Task: estimate the DFT (LDA) result for a (110)-oriented film of CsCl (~14 Å thick, outermost Cl replaced by Br).
Answer: ionization potential 5.20 eV

Task: estimate the DFT-PBE result for the (100) surface plane of tetragonal Pd2SrAs2 (P4/nmm) (4.5 Å thick layer).
Answer: surface energy 0.67 J/m²

Task: estimate the DFT (LDA) result for tetragonal Ni9Fe2Mn (P4/mmm).
Answer: density of states within about 0.4 eV of the Fermi level 0.929 states/eV per atom, spin polarisation near the Fermi level -28.36 % and largest spin moment on one atom 2.986 μB

Q: What does RPBE give for the (100) surface of Ti2GeSi3 (C2) (6.3 Å film)?
A: The density of states within about 0.2 eV of the Fermi level is 0.632 states/eV per atom.

Q: What does DFT-PBEsol give for the (110) surface plane of tetragonal Al2NiRu (P4/mmm) (8.4 Å thick layer)?
A: The mean distance to the nearest neighbour is 2.482 Å, the distance between the film's outermost nuclei is 6.322 Å and the shortest distance between two atoms is 2.417 Å.

Q: What does DFT-PBE give for Li substituting for Ni in B2 NiGa (Pm-3m) (1 in 16)?
A: The density of states within about 0.4 eV of the Fermi level is 0.459 states/eV per atom.

Q: What does DFT-PBE give for the (0001) surface of GaAlO3 (R-3) (13.4 Å film)?
A: The ionization potential is 6.51 eV.

Q: What does DFT-PBE give for the (100) surface plane of orthorhombic Ga5P4Sb (Imm2) (8.0 Å thick layer)?
A: The ionization potential is 5.15 eV.

Task: estimate the DFT (LDA) result for Na3OBr (Pm-3m).
Answer: mean electron effective mass 0.28 electron masses

Task: estimate the BKS (force field) result for the (100) surface of stishovite (SiO2) (P42/mnm) (8.4 Å film).
Answer: surface energy 3.04 J/m²
When SiO2 (amorphous) is measured, the mean surface energy is 0.27 J/m² (surface enthalpy).

Q: What does DFT-PBEsol give for tetragonal CdHgScNa (P4mm)?
A: The formation energy is -0.24 eV per atom.

Q: What does DFT (r2SCAN) give for N replacing C (site 1 of 2) in rhombohedral Al2Zr5C3 (R-3m) (1 out of 9)?
A: The lattice constant a is 3.322 Å, the lattice constant c is 51.62 Å, the mean distance from the doped site to its 6 nearest neighbours is 2.309 Å and the change in volume per atom is -0.676 %.

Task: estimate the SevenNet-0 (machine-learned potential) result for a neutral Ti monovacancy in cubic Ti3ZrN4 (Pm-3m) (32-atom simulation cell, with respect to the elemental phases).
Answer: formation energy 3.38 eV

Task: estimate the DFT-PBE result for tetragonal WCaPb2O6 (I4/m).
Answer: volume 14.5 Å³ per atom

Task: estimate the PBE+D3(BJ) result for a neutral C monovacancy (site 2 of 3) in hexagonal SnC (P63mc) (36-atom simulation cell).
Answer: net spin moment of the cell 0.000 μB and largest spin moment on one atom 0.000 μB

Task: estimate the DFT-PBE result for the (11-20) surface of ferroelectric LiNbO3 (R3c) (5.2 Å film).
Answer: theoretical smallest direct gap 3.555 eV
Experimentally, bulk LiNbO3 (R3c) has a smallest direct gap of 3.9 eV (single crystal, 298 K, direct transition).

Task: estimate the DFT-PBE result for the (11-20) surface plane of trigonal GaIn2P2Sb (P3m1) (4.3 Å thick layer).
Answer: ionization potential 5.24 eV

Task: estimate the MACE-MPA-0 (machine-learned potential) result for Ti5Ni2PdSi8 (Pm).
Answer: shear modulus (Hill average) 39.21 GPa, Young's modulus (Hill average) 106.3 GPa, highest zone-centre vibration of the computed cell 385.8 cm⁻¹ and energy of mixing from Ti5Pd3Si8 and Ti5Ni3Si8 in the Pm structure 30.9 meV/atom

Task: estimate the DFT-PBEsol result for Cd replacing Al in trigonal AlGaP2 (P3m1) (1 out of 9).
Answer: lattice constant a 3.859 Å, lattice constant c 6.355 Å, mean distance from the doped site to its 4 nearest neighbours 2.489 Å and change in volume per atom 0.912 %

Task: estimate the r2SCAN+D3(BJ) result for a sheet of BiSb3Se6 (Cm) (1 layer).
Answer: ionization potential 5.69 eV

Q: What does RPBE give for In replacing Cu in rhombohedral ZnCuSe2 (R3m) (1 out of 7) (remark: doubtful: it includes the strain energy of another functional's geometry)?
A: The substitution energy is -1.57 eV.

Task: estimate the MACE-MPA-0 (machine-learned potential) result for a neutral Au monovacancy (site 3 of 3) in trigonal Sn6CuAu5 (P-3m1) (36-atom simulation cell, with respect to the elemental phases).
Answer: formation energy 0.52 eV

Task: estimate the DFT (r2SCAN) result for a neutral Ga vacancy in CuAu-ordered Ga2SbAs (P-4m2) (32-atom cell, from the pure elements).
Answer: formation energy 2.64 eV

Task: estimate the r2SCAN+rVV10 result for tetragonal TiZrSrBaO6 (I-4) (remark: doubtful: it includes the strain energy of another functional's geometry).
Answer: formation energy -3.59 eV per atom